[r2SCAN+rVV10] Hf3RhCo2Al3 (space group P-62m), (10-10) surface, 17.8 Å film: surface energy = 2.62 J/m²
[r²SCAN] Li4ZnN2 (space group R-3m), (11-20) surface, 9.0 Å film: surface energy = 0.91 J/m²
[PET-OMAD-S (machine-learned potential)] Zr₆In₂N (space group Fm-3m), (111) face, 20.6 Å slab: surface energy = 1.56 J/m²
[HSE] CuO2Br (space group R-3m), (11-20) surface, 6.3 Å film (remark: doubtful: it includes the strain energy of another functional's geometry): surface energy = 0.31 J/m²